Simulation summary

Within PET-OMAD-S (machine-learned potential), Mg6La2Ge3 (No. 189) is found to have a lowest optical phonon at the zone centre (negative if imaginary) of 73.62 cm⁻¹.
Hf2TiAl3 (No. 194) was studied in HSE06, where its density of states within about 0.4 eV of the Fermi level equals 0.631 states/eV per atom.